DFT results

With r2SCAN+rVV10, we obtain for Mn3Fe4Co (C2/m) (remark: doubtful: the cell may not be fully relaxed) a near-Fermi-level density of states (DOS, window half-width ≈ 0.4 eV) of 0.839 states/eV per atom, a spin polarisation in the vicinity of the Fermi level of -45.82 % and a highest spin magnetic moment among all atomic sites of 3.517 μB.

Calculations on monoclinic Ni₂GaS₃ (Cc, #9) with DFT-r2SCAN yield a near-Fermi-level density of states (DOS, window half-width ≈ 0.4 eV) of 0.775 states/eV per atom.

With DFT-HSE06, we obtain for antimony replacing tin (Sb_Sn) in hexagonal Ti₅Sn₃ (P6₃/mcm, #193) (substituted fraction x = 1/12) a near-Fermi-level density of states (DOS, window half-width ≈ 0.4 eV) of 0.523 states/eV per atom.

With DFT-PBEsol, we obtain for a neutral gallium-on-aluminum antisite (Ga_Al) (site 2 of 2) in trigonal ordered Ga₀.₅Al₀.₅As₀.₂₅Sb₀.₇₅ (P3m1, #156) (calculated in a cell of 32 atoms) a near-Fermi-level density of states (DOS, window half-width ≈ 0.4 eV) of 0.051 states/eV per atom.

With DFT-PBEsol, we obtain for the neutral hydrogen interstitial (Hᵢ) in NaCl-type YbP (calculated in a cell of 32 atoms) a near-Fermi-level density of states (DOS, window half-width ≈ 0.4 eV) of 4.823 states/eV per atom.

With DFT-r2SCAN, we obtain for silicon replacing gallium (Si_Ga) (next to 4 N) in monoclinic Ga₃AlN₃As (Cm, #8) (dopant: Si, 16.7%) a near-Fermi-level density of states (DOS, window half-width ≈ 0.4 eV) of 0.075 states/eV per atom.

Calculations on gallium replacing cobalt (Ga_Co) (10-fold site) in orthorhombic NiCo₂Ge₂ (Pmma, #51) (substituted fraction x = 1/12) with DFT-PBEsol yield a near-Fermi-level density of states (DOS, window half-width ≈ 0.4 eV) of 0.666 states/eV per atom.

With r2SCAN+SOC, we obtain for FeSi-type PdAl a near-Fermi-level density of states (DOS, window half-width ≈ 0.4 eV) of 0.260 states/eV per atom.

With DFT-PBEsol, we obtain for chlorine replacing sulfur (Cl_S) in trigonal PdS (P3̄m1, #164) ((0001)-oriented, in-plane biaxial strain of +2%, 1 of 18 sites doped) a near-Fermi-level density of states (DOS, window half-width ≈ 0.4 eV) of 0.596 states/eV per atom.

With HSE06+D3(BJ), we obtain for S substituting for Se (site 1 of 4) in Pt5Se8Te2 (P-1) (1 in 16) a near-Fermi-level density of states (DOS, window half-width ≈ 0.4 eV) of 0.212 states/eV per atom.

With DFT-r2SCAN, we obtain for zinc replacing palladium (Zn_Pd) in monoclinic YPdAs₂ (C2/m, #12) (substituted fraction x = 1/8) (remark: doubtful: the cells may differ in a second way, such as a distortion that only some of them made, so their differences needn't come from the stated change) a near-Fermi-level density of states (DOS, window half-width ≈ 0.4 eV) of 0.550 states/eV per atom.

Calculations on a neutral vacancy on the yttrium sublattice (V_Y) (next to 2 P and 3 S) in monoclinic Y₈P₃S₄ (C2/m, #12) (calculated in a cell of 30 atoms) with vdW-DF-cx yield a near-Fermi-level density of states (DOS, window half-width ≈ 0.4 eV) of 0.367 states/eV per atom.

Calculations on a neutral vacancy on the zinc sublattice (V_Zn) in cubic Ir₇Zn (Fm3̄m, #225) (calculated in a cell of 32 atoms) with DFT-PBEsol yield a near-Fermi-level density of states (DOS, window half-width ≈ 0.4 eV) of 0.845 states/eV per atom.

Calculations on a neutral vacancy on the cobalt sublattice (V_Co) in tetragonal MnCoPt₆ (P4/mmm, #123) (calculated in a cell of 32 atoms) with r2SCAN+rVV10 (remark: not the ground state) yield a near-Fermi-level density of states (DOS, window half-width ≈ 0.4 eV) of 0.791 states/eV per atom, a spin polarisation in the vicinity of the Fermi level of -3.36 % and a highest spin magnetic moment among all atomic sites of 4.188 μB.

With DFT-r2SCAN, we obtain for antimony replacing selenium (Sb_Se) (next to 2 Nb and 1 Rh) in monoclinic RhNbSe₂Te₂ (Pm, #6) (substituted fraction x = 1/8) a near-Fermi-level density of states (DOS, window half-width ≈ 0.4 eV) of 0.253 states/eV per atom.

Calculations on a neutral silver-on-bismuth antisite (Ag_Bi) in triclinic YAg₉Bi₂ (P1̄, #2) (calculated in a cell of 36 atoms) with vdW-DF2 yield a near-Fermi-level density of states (DOS, window half-width ≈ 0.4 eV) of 0.423 states/eV per atom.

Calculations on silicon replacing aluminum (Si_Al) (site 1 of 3) in rhombohedral Mg₅Al₉ (R3̄m, #166) (substituted fraction x = 1/36) with SG4 yield a near-Fermi-level density of states (DOS, window half-width ≈ 0.4 eV) of 0.415 states/eV per atom.

With r2SCAN-L, we obtain for cadmium replacing magnesium (Cd_Mg) in orthorhombic MgZr₂N₃ (Pnma, #62) (substituted fraction x = 1/8) a near-Fermi-level density of states (DOS, window half-width ≈ 0.4 eV) of 0.172 states/eV per atom.

With BEEF-vdW, we obtain for Ta2NbFe9 (R-3m) a near-Fermi-level density of states (DOS, window half-width ≈ 0.4 eV) of 1.081 states/eV per atom, a spin polarisation in the vicinity of the Fermi level of -12.66 % and a highest spin magnetic moment among all atomic sites of 2.059 μB.

With DFT-PBEsol, we obtain for a neutral Mo-on-Al antisite (site 3 of 5) in MoRuCoAl9 (P1) (36-atom cell) a near-Fermi-level density of states (DOS, window half-width ≈ 0.4 eV) of 0.429 states/eV per atom, a spin polarisation in the vicinity of the Fermi level of -26.33 %, a net spin magnetization integrated over the cell of 2.904 μB and a highest spin magnetic moment among all atomic sites of 0.888 μB.

With DFT-HSE06, we obtain for rhodium replacing cobalt (Rh_Co) in tetragonal CoPdP (P4/nmm, #129) (substituted fraction x = 1/8) a near-Fermi-level density of states (DOS, window half-width ≈ 0.4 eV) of 0.184 states/eV per atom.

Calculations on a neutral vacancy on the carbon sublattice (V_C) (site 6 of 8) in monoclinic W₃Si₅C₈ (Pm, #6) (calculated in a cell of 64 atoms) with DFT-PBEsol yield a near-Fermi-level density of states (DOS, window half-width ≈ 0.4 eV) of 0.353 states/eV per atom.

With r2SCAN+SOC, we obtain for the neutral hydrogen interstitial (Hᵢ) in orthorhombic Ba₂Pd₃Ga₄Sn (C222, #21) (calculated in a cell of 30 atoms) a near-Fermi-level density of states (DOS, window half-width ≈ 0.4 eV) of 0.465 states/eV per atom.

Calculations on Al8C3N4 (R-3m) with DFT-HSE06 yield a near-Fermi-level density of states (DOS, window half-width ≈ 0.4 eV) of 0.070 states/eV per atom.

Calculations on Pd substituting for Au (site 1 of 2) in AuIn2 (P31m) (1 in 9) with DFT-HSE06 yield a near-Fermi-level density of states (DOS, window half-width ≈ 0.4 eV) of 0.337 states/eV per atom.

Calculations on nickel replacing aluminum (Ni_Al) in purple plague (AuAl₂) (substituted fraction x = 1/16) with DFT-r2SCAN yield a near-Fermi-level density of states (DOS, window half-width ≈ 0.4 eV) of 0.364 states/eV per atom.

Calculations on a neutral Pd-on-P antisite in YPd4P2 (P42/mnm) (28-atom cell) with DFT-PBEsol yield a near-Fermi-level density of states (DOS, window half-width ≈ 0.4 eV) of 0.568 states/eV per atom.

Calculations on Al substituting for Mg in Mg3La4 (Cmmm) (1 in 12) with r2SCAN+SOC yield a near-Fermi-level density of states (DOS, window half-width ≈ 0.4 eV) of 1.263 states/eV per atom.

Calculations on monoclinic Rh₆PtGa (C2/m, #12) with vdW-DF2 yield a near-Fermi-level density of states (DOS, window half-width ≈ 0.4 eV) of 1.237 states/eV per atom.

Calculations on F substituting for O (site 1 of 2) in Ir2CuO6 (P42/mnm) (1 in 24) with AM05 yield a near-Fermi-level density of states (DOS, window half-width ≈ 0.4 eV) of 0.681 states/eV per atom.

Calculations on orthorhombic Pt₃NiCuAl₇ (Amm2, #38) with r2SCAN+SOC yield a near-Fermi-level density of states (DOS, window half-width ≈ 0.4 eV) of 0.357 states/eV per atom.

Calculations on a neutral vacancy on the iridium sublattice (V_Ir) in trigonal Sc₃Ir₃Ge₂Si (P31m, #157) (calculated in a cell of 27 atoms) with DFT-r2SCAN yield a near-Fermi-level density of states (DOS, window half-width ≈ 0.4 eV) of 0.383 states/eV per atom.